r2SCAN on r2SCAN+rVV10 geometries predicts that a surface Hf atom (bonded to 5 O and Cl, and to F of the adsorbate; 2.8 Å below the adsorbate-free surface's top heavy atom) beside reacted HF (split into F (on Hf) and H (on Cl)) on Cl-covered m-HfO2(-111) surface with 2.3 nm⁻² terminal and 6.9 nm⁻² bridging Cl (coverage = 0.76/nm2) (remark: other products may be lower) has a Bader charge on Hf in the ground state of 2.60 e and a Bader charge of Hf with the core hole (hole charge included) of 2.74 e.